Simulation summary

According to r²SCAN on r²SCAN+rVV10 geometries, a free-standing ZrO₂ slab (parent phase: polar orthorhombic Pca21, orientation: (001), cation layers: 8) (polar along c, unpassivated, lateral cell optimized, areas and face polarities as cut) (remark: not checked against measurements) has an energy of the crystal that it was cut from relative to the bulk monoclinic (P21/c) phase of 50.0 meV per cation.
At the r²SCAN level, S substitution for W at the (114)[1-10] symmetric tilt GB in C11b-type WSi₂ (most energetically favourable site, 1 impurity atom per 0.82 nm²) shows a shortest S-Si distance from the solute of 2.25 Å, a shortest S-W distance from the solute of 2.43 Å, a Bader charge of the S solute of -1.22 e and a Voronoi volume of the S solute of 14.8 Å³.
At the a collision-limit estimate on r²SCAN-D4//PBE0-D3(BJ) level, the gas-phase reaction Zr(OMe)4(NH3) → Zr(OMe)4 + NH3 (remark: not checked against measurements) shows a log10 of an upper bound on the high-pressure rate constant in s⁻¹ (200 °C) of 10.4, a log10 of an upper bound on the high-pressure rate constant in s⁻¹ (300 °C) of 11.3 and a log10 of an upper bound on the high-pressure rate constant in s⁻¹ (400 °C) of 12.0.
According to rev-vdW-DF2//r²SCAN+rVV10, the reaction CoCp(CO)2 → Co(CO)2* + C5H5* (CoCp(CO)2 = dicarbonyl(cyclopentadienyl)cobalt) on pristine TiN(100) (1.16 nm² supercell) (remark: r2SCAN+rVV10 missed its lab check on barriers; a higher saddle may lie on the way; a lower path may exist; the saddle may be that of another motion) has a transition-state energy (relative to the separated reactants) of -0.64 eV.
According to HSE06, a vacancy of O next to interstitial H in beta-Ga2O3 (space group C2/m) (on the O site with 3 Ga neighbours at a mean 1.91 Å, net spin 0 μB at charge +3 and 1 μB at charge +2, in a metastable form at charge +3) (remark: it has rearranged away from the named sites; one charge is never the lowest (negative U); the pair isn't bound at some charges; such energies were too low in their lab check) has a vertical photoionization energy (electron release from charge +2) of 3.75 eV.
At the B2GP-PLYP-D3(BJ)//ωB97X-D3(BJ) level, gaseous AlCl2(OMe) (name: dichloro(methoxo)aluminium) (remark: not checked against measurements) shows a vertical ionization energy of 11.21 eV, an adiabatic ionization energy of 10.39 eV, an adiabatic electron affinity of 0.88 eV and an anion vertical detachment energy of 2.41 eV.
At the r²SCAN level, an O atom (bonded to 2 In, 1 Ga and 1 Zn; 2.77 Å from the defect) at interstitial H (charge -1; as H on metal; nearest metals Zn at 1.7 Å, Zn at 1.7 Å, In at 2.7 Å, In at 3.2 Å and Zn at 3.4 Å) in amorphous In-Ga-Zn-O (In:Ga:Zn = 2:1:2) (remark: not checked against measurements; a learned potential made the glass; usually not the lowest form at this charge; without the cell's charged background, about 0.2 eV higher per unit of positive charge; with the core hole its sign may differ) shows an initial-state O 1s binding-energy shift (relative to its element's mean in the defect-free film) of -0.36 eV and an initial-state O 1s binding-energy shift (relative to the same atom without the defect) of -0.30 eV.
According to harmonic transition-state theory on r²SCAN+rVV10//rev-vdW-DF2, the formation of surface-bound EtCp and one O adatom from the adsorbed ring species cyclo[C(CH₂CH₃)(O)CHCHCHCH] on Rh(211) (remark: the same calculation in rev-vdW-DF2 missed its lab check on barriers; the slab's lower magnetic state isn't used) has a log10 of the forward rate constant in s⁻¹ (200 °C) of 9.0, a log10 of the forward rate constant in s⁻¹ (300 °C) of 9.7, a log10 of the forward rate constant in s⁻¹ (400 °C) of 10.2 and a log10 of the backward rate constant in s⁻¹ (300 °C, per site at unit coverages) of -0.3.
At the r²SCAN-D4//ωB97X-D3(BJ) level, gaseous OsI4⁻ (quartet, anion of: osmium tetraiodide) shows an electronic energy of the sextet relative to the quartet of 0.09 eV and an electronic energy of the doublet relative to the quartet of 0.24 eV.
According to ωB97M-V without VV10//ωB97X-D3(BJ), gaseous Ge(NHMe)4 (name: tetrakis(methylamino)germane) has a dipole moment of 0.24 D.
At the HSE06-D3//r²SCAN+rVV10 level, pyridine adsorbed on bare α-quartz SiO2(0001), closed by siloxane bridges (coverage 0.70 × 10¹⁴ cm⁻², molecular state) (remark: not checked against measurements) shows an adsorption energy (negative if bound) of -0.46 eV.
According to CCSD(T)//ωB97X-D3(BJ), the gas-phase dissociative ionization e⁻ + InMe(tBu) → In(tBu) + CH3⁺ + 2 e⁻ (remark: not checked against measurements) has a thermochemical threshold energy at 0 K of 10.93 eV.